{"formula": "COH on Ru(10-15)", "xc": "r2SCAN+rVV10//rev-vdW-DF2", "remark": "the same calculation in rev-vdW-DF2 missed its lab check", "energy of formation from CH4(g), H2O(g) and H2(g) [eV]": 1.01}